formula & symmetry & system & method & remark & result \\
\hline
Ru(dmbd)(CO)3 adsorbed on Ru(0001) precovered with 3.8 NH per nm² & - & 1.59 nm² cell, dmbd: 2,3-dimethylbutadiene & rev-vdW-DF2 & - & maximum C-O bond length within the adsorbate 1.24 Å \\
acid hydrolysis of the Si-O bond in SiF3-OH by aqueous H3O⁺ & - & explicit solvation by 3 further H2O, 1 mol dm⁻³ etchant, by an associative mechanism & ωB97M-V/SMD//B3LYP-D4 & this method missed its lab check; the change with temperature is unreliable; probably too high, as the hydronium must stay beside the bond & Gibbs free energy barrier at 80 °C (largest rise from the reactants or any preceding minimum) 82.9 kJ mol⁻¹; log₁₀(k_TST/s⁻¹) per bond (80 °C, [etchant] = 1 M) 0.6; Gibbs free energy barrier at 160 °C (largest rise from the reactants or any preceding minimum) 101.1 kJ mol⁻¹; log₁₀(k_TST/s⁻¹) per bond (160 °C, [etchant] = 1 M) 0.8 \\
TiBr4(a) + H(a) → TiBr3(a) + HBr(a) step on the Si termination of TiSi(210) (axis lengths b < c < a) & - & - & rev-vdW-DF2 & this method puts whole depositions too far uphill & reaction energy at infinite separation of the adsorbed species 1.03 eV \\
Au2InGa2 & P63/mmc & (10-11) top surface, current along [-12-10], single crystal with fully diffuse surfaces & r²SCAN + a Boltzmann size-effect model & not checked against measurements; its bulk resistivity comes from a calculation that missed its lab check & square-wire resistivity at 295 K and 5 nm linewidth 28.8 μΩ-cm; square-wire resistivity at 295 K and 10 nm linewidth 19.1 μΩ-cm; square-wire resistivity at 295 K and 20 nm linewidth 14.1 μΩ-cm \\
a free-standing (010) film of 6 cation layers cut from monoclinic (P21/c) Hf0.5Zr0.5O2 & - & Hf and Zr in alternate planes, at -1.5% biaxial strain, bare & HSE06 on r²SCAN+rVV10 geometries & not checked against measurements & surface energy per unit area (mean of both faces, relative to the equally strained crystal) 1.31 J/m²; energy relative to the unstrained bulk monoclinic (P21/c) phase 370.7 meV per cation; relative energy of the identically strained bulk counterpart (unstrained monoclinic P21/c bulk taken as zero) 19.5 meV per cation; absolute electrostatic potential energy difference between the vacuum regions on either side of the slab 0.03 eV \\
gas-phase dissociative ionization e⁻ + In(C5Me5)Me → InMe + C5Me5⁺ + 2 e⁻ & - & - & r²SCAN-D4//ωB97X-D3(BJ) & not checked against measurements & 0 K thermochemical threshold energy 7.61 eV \\
4H-silicon carbide & - & F atom occupying a C lattice site neighboring F at an interstitial site, 4H polytype, charge +1, spin 1/2, on the quasi-cubic site of C, about C1 symmetry, nucleus: Si with 1 F at 1.76 Å and 3 C at 1.83 to 1.85 Å, 3.64 Å from the atom with the most spin & DFT-HSE06 & probably depends on the cell's size; the isotropic part lacks core polarization & isotropic hyperfine interaction with the ²⁹Si nucleus -24.9 MHz; axial spin-dipolar term b of the ²⁹Si A-tensor (A∥ = a_iso + 2b) -12.4 MHz \\
defect complex of Sn_In and H near the interface of amorphous HfO2 on amorphous In3GaZn2O8 & - & 1.5 Å into the a-In3GaZn2O8 from interface 1 & TASK & one site in one model; one charge is only metastable; the same calculation in HSE06 missed its lab check & E_t − E_v (+2/+1), a-In3GaZn2O8 2.31 eV \\
HBr adsorbed on Si(111)-(1×1)-Cl with monolayer Cl termination of the top Si atoms & - & molecular adsorption, coverage 0.87 nm⁻² & r²SCAN+rVV10 & - & E_def(surface) 0.00 eV; energy cost of distorting the adsorbate from its free geometry to its adsorbed geometry 0.00 eV; E_int between the deformed adsorbate and surface -0.16 eV; change in nonlocal dispersion energy on adsorption -0.09 eV; change in zero-point energy upon adsorption 0.02 eV; ω_max of the adsorbate (harmonic) 2598 cm⁻¹ \\
gaseous InCl3(PMe3) & - & name: trichloro(trimethylphosphine)indium & ωB97X-D3(BJ) & - & center-to-ligand In-Cl separation 2.337 Å; In–P distance 2.535 Å; Cl-In-Cl bond angle 116 degrees; narrowest Cl–In–P angle 101 degrees; maximum bond angle θ(Cl-In-P) 102 degrees \\
CH3/Mo(321) & - & simulation cell of 1.11 nm² in the surface plane & rev-vdW-DF2 & - & average binding energy per adsorbate at 0.9 per nm², with negative meaning bound -2.82 eV; average binding energy per adsorbate at 3.6 per nm², with negative meaning bound -2.73 eV; average binding energy per adsorbate at 5.4 per nm², with negative meaning bound -2.62 eV; average binding energy per adsorbate at 7.2 per nm², with negative meaning bound -2.58 eV; average binding energy per adsorbate at 9.0 per nm², with negative meaning bound -2.42 eV; average binding energy per adsorbate at 9.9 per nm², with negative meaning bound -2.30 eV \\
the gas-phase reaction BiH2(SMe) → BiH2 + SMe & - & - & a collision-limit estimate on PBE0-D3(BJ) & not checked against measurements & log10 k_∞ (s⁻¹), upper bound, 200 °C -5.2; log10 k_∞ (s⁻¹), upper bound, 300 °C -1.2; log10 k_∞ (s⁻¹), upper bound, 400 °C 1.6 \\
one Co atom on a free-standing graphene membrane with a F-terminated nanopore made by removing one six-membered ring, with 6 rim atoms bearing one F each & - & - & RPBE on r²SCAN+rVV10 geometries & not checked against measurements; a trap on the path costs more to leave & penetration barrier through the sheet from the landing site 0.82 eV \\
gas-phase dissociative ionization e⁻ + AlCpH2 → AlH2 + Cp⁺ + 2 e⁻ & - & - & ωB97M-V//ωB97X-D3(BJ) & not checked against measurements & 0 K thermochemical threshold energy 11.82 eV \\
N–Sb pair (neutral atoms, isolated) & - & lowest-lying state found, taken as positive with the positive pole at Sb & scalar-relativistic r²SCAN & - & μ(R = 0.15 Å) -0.96 D; μ(R = 0.2 Å) -1.29 D; μ(R = 0.25 Å) -1.90 D; μ(R = 0.3 Å) -2.24 D; μ(R = 0.35 Å) -2.79 D; μ(R = 0.4 Å) -3.45 D \\
NiI* → Ni* + I* step on the mixed Al–Ni-terminated NiAl(110) slab & - & - & RPBE//rev-vdW-DF2 & - & E_a from the adsorbed reactant 0.44 eV \\